First-principles data

At the PBE0-D3(BJ) level, the gas-phase reaction MoO2(acac)2 + H2 → MoO2H(acac) + Hacac (acac: acetylacetonato) (remark: not checked against measurements) shows a ΔH$_{rxn}$ at 298 K of 99.0 kJ/mol and an entropy change of the reaction at 298 K and 1 bar of 97 J/(mol K).
At the PW6B95-D3(BJ)//ωB97X-D3(BJ) level, the vapor-phase exchange reaction of In(CH$_3$)$_3$ with SiH$_3$N(CH$_3$)$_2$ yielding In(N(CH$_3$)$_2$)(CH$_3$)$_2$ and SiH$_3$CH$_3$ (remark: not checked against measurements) shows a Δ$_r$H(298 K) of 4.2 kJ/mol.
According to PBE0-D3(BJ), the gas-phase reaction Nb(CH3O)5 → NbH(CH3O)4 + HCHO (remark: not checked against measurements) has a Δ$_r$H(298 K) of 211.8 kJ/mol and a Δ$_r$S(298 K, 1 bar) of 157 J/(mol K).
According to ωB97M-V//PBE0-D3(BJ), the gas-phase reaction Ni(dmap)2 → Ni(CH3NCH2CH(CH3)O)(dmap) + CH3 (dmap: 1-dimethylamino-2-propoxide) (remark: not checked against measurements; a ground state's spin is unsure) has a Δ$_r$H(298 K) of 306.7 kJ/mol.
According to ωB97M-V//PBE0-D3(BJ), the gas-phase reaction Se(OEt)2 + NH3 → Se(NH2)(OEt) + EtOH (remark: not checked against measurements) has a ΔH$_{rxn}$ at 298 K of -3.5 kJ/mol, a G(products) − G(reactants) at 298 K and 1 bar of -11 kJ/mol, a G(products) − G(reactants) at 500 K and 1 bar of -18 kJ/mol and a G(products) − G(reactants) at 700 K and 1 bar of -25 kJ/mol.
According to ωB97M-V//ωB97X-D3(BJ), the gas-phase silylation reaction SiH$_2$Cl$_2$ + SiH$_4$ → SiH$_3$SiH$_2$Cl + HCl (remark: not checked against measurements) has a Δ$_r$H(298 K) of 101.5 kJ/mol, a reaction Gibbs energy Δ$_r$G at 100 °C and 1 bar of 95.6 kJ/mol, a reaction Gibbs energy Δ$_r$G at 200 °C and 1 bar of 93.9 kJ/mol, a reaction Gibbs energy Δ$_r$G at 300 °C and 1 bar of 92.1 kJ/mol and a reaction Gibbs energy Δ$_r$G at 400 °C and 1 bar of 90.1 kJ/mol.
According to rev-vdW-DF2//PBE0-D3(BJ), the gas-phase reaction SiHCl3 → SiCl3 + H (remark: not checked against measurements) has a Δ$_r$H(298 K) of 367.6 kJ/mol.
At the r2SCAN+rVV10//PBE0-D3(BJ) level, the gas-phase reaction Si(CH3)3(OH) → C2H6 + Si(CH3)(OH) (remark: not checked against measurements) shows a Δ$_r$H(298 K) of 249.5 kJ/mol.
At the PBE0-D3(BJ)//ωB97X-D3(BJ) level, the gas-phase reaction Si(CH3)3(NHSi(CH3)3) + cyclo[NHSiH2NHSiH2] → Si(CH3)3(NHSiH2NHSiH2NHSi(CH3)3) (second reactant: a molecular model of a silazane ring of two Si; surface modeled: silicon nitride) (remark: not checked against measurements; a structure keeps a stray imaginary mode) shows a Δ$_r$H(298 K) of -111.9 kJ/mol.
At the PBE0-D3(BJ) level, the gas-phase reaction SbH2(NEtMe) → SbH + HNEtMe (remark: not checked against measurements) shows a ΔH$_{rxn}$ at 298 K of 71.0 kJ/mol and an entropy change of the reaction at 298 K and 1 bar of 147 J/(mol K).
At the PW6B95-D3(BJ)//ωB97X-D3(BJ) level, the gas-phase reaction MoOF4 + Si(NH2)(OSiH3)3 → Mo(NHSi(OSiH3)3)(OH)F4 (second reactant: a molecular model of an amino group on oxide; surface modeled: silicon oxynitride) (remark: not checked against measurements) shows a Δ$_r$H(298 K) of 41.5 kJ/mol.
According to r2SCAN-D4//PBE0-D3(BJ), the gas-phase reaction Mo(OtBu)4 → Mo(OH)(OtBu)3 + Me2C=CH2 (remark: not checked against measurements; a ground state's spin is unsure) has a ΔH$_{rxn}$ at 298 K of 65.5 kJ/mol.
At the ωB97M-V//ωB97X-D3(BJ) level, the gas-phase silylation InCp + SiH4 → In(SiH3) + CpH (remark: not checked against measurements) shows a Δ$_r$H(298 K) of 153.3 kJ/mol, a reaction Gibbs energy Δ$_r$G at 100 °C and 1 bar of 137.8 kJ/mol, a reaction Gibbs energy Δ$_r$G at 200 °C and 1 bar of 133.6 kJ/mol, a reaction Gibbs energy Δ$_r$G at 300 °C and 1 bar of 129.4 kJ/mol and a reaction Gibbs energy Δ$_r$G at 400 °C and 1 bar of 125.2 kJ/mol.
According to r2SCAN-D4//ωB97X-D3(BJ), the gas-phase ligand exchange WH2Cp2 + AlH3 → WH3Cp + AlH2Cp (remark: not checked against measurements; a ground state's spin is unsure; strong spin-orbit coupling is left out) has a Δ$_r$H(298 K) of 227.8 kJ/mol.
At the ωB97M(2)//PBE0-D3(BJ) level, the gas-phase reaction Lu(OiPr)3 → LuH(OiPr)2 + Me2CO (remark: not checked against measurements) shows a ΔH$_{rxn}$ at 298 K of 216.6 kJ/mol.
At the PBE0-D3(BJ) level, the gas-phase reaction P(OMe)3 + H2O → P(OH)(OMe)2 + MeOH (remark: not checked against measurements) shows a ΔH$_{rxn}$ at 298 K of 5.7 kJ/mol and an entropy change of the reaction at 298 K and 1 bar of 15 J/(mol K).